First-principles data

Calculations on Nd8Y4Mg4O20BrCl3 (space group P1) with r2SCAN+rVV10 yield an area fraction of the dominant facet family in the Wulff shape of 71 %. With DFT-r2SCAN, we obtain for MgSc5N6 (space group C2/m) (remark: 100% if the elements aren't told apart) an area fraction of the dominant facet family in the Wulff shape of 67 %. With r2SCAN+rVV10, we obtain for RbLiSn2 (space group P-1) an area fraction of the dominant facet family in the Wulff shape of 32 %, a flatness of the minimum-surface-energy crystal shape of 1.22, a crystal elongation from the Wulff construction of 1.35 and an equilibrium crystal shape (ECS) sphericity Ψ of 0.88. With DFT-r2SCAN, we obtain for RbCu2Al3O6 (space group R-3m) an area fraction of the dominant facet family in the Wulff shape of 71 %, a crystal elongation from the Wulff construction of 1 and a nanoparticle formation energy (size 5 nm) of -2.297 eV/atom. With DFT-r2SCAN, we obtain for MgAs2O5 (space group P-1) (remark: with most of the surface rearranged) an area fraction of the dominant facet family in the Wulff shape of 38 %, a crystal elongation from the Wulff construction of 1.2, an equilibrium crystal shape (ECS) sphericity Ψ of 0.84 and a nanoparticle formation energy (size 5 nm) of -1.726 eV/atom. Calculations on KSc4Zr3N8 (space group R-3m) with DFT-r2SCAN yield an area fraction of the dominant facet family in the Wulff shape of 51 %, a crystal elongation from the Wulff construction of 1, an equilibrium crystal shape (ECS) sphericity Ψ of 0.76 and a nanoparticle formation energy (size 5 nm) of -1.782 eV/atom. Calculations on Sr2MgIn3 (space group Fmmm) with r2SCAN+rVV10 (remark: 61% if the elements aren't told apart) yield an area fraction of the dominant facet family in the Wulff shape of 39 %. With r2SCAN+rVV10, we obtain for Ba11Ga9C60 (space group Cm) an area fraction of the dominant facet family in the Wulff shape of 83 % and a mean surface energy of the equilibrium morphology of 0.59 J m⁻². Calculations on Cu2HgSnTe2Se2 (space group C2) with r2SCAN+rVV10 (remark: 29% if the elements aren't told apart) yield an area fraction of the dominant facet family in the Wulff shape of 18 %. With DFT-r2SCAN, we obtain for YIr(CN)4 (space group I4/m) (face: (0 0 1)) an area fraction of the dominant facet family in the Wulff shape of 74 %, a flatness of the minimum-surface-energy crystal shape of 8.84, a crystal elongation from the Wulff construction of 1 and a contribution of {001} to the surface area of the equilibrium crystal shape (ECS) of 74 %. With DFT-r2SCAN, we obtain for RbScZr2O6 (space group P-31m) an area fraction of the dominant facet family in the Wulff shape of 59 %, a crystal elongation from the Wulff construction of 1 and a nanoparticle formation energy (size 5 nm) of -3.296 eV/atom. With DFT-r2SCAN, we obtain for CsSc2W6Si6N18 (space group Amm2) (remark: with most of the surface rearranged) an area fraction of the dominant facet family in the Wulff shape of 92 %. With DFT-r2SCAN, we obtain for Hf2O3Se (space group P21/c) an area fraction of the dominant facet family in the Wulff shape of 93 %. Calculations on ZrTaC2 (space group I41/amd) with DFT-r2SCAN (remark: 100% if the elements aren't told apart) yield an area fraction of the dominant facet family in the Wulff shape of 68 %. With DFT-r2SCAN, we obtain for RbHf7Nb2N10 (space group R-3m) an area fraction of the dominant facet family in the Wulff shape of 68 %, a nanoparticle formation energy (size 5 nm) of -1.516 eV/atom and an equilibrium crystal shape (ECS) sphericity Ψ of 0.65. With DFT-r2SCAN, we obtain for Hf6Zr3N (space group Cmc21) (remark: 37% if the elements aren't told apart) an area fraction of the dominant facet family in the Wulff shape of 25 %.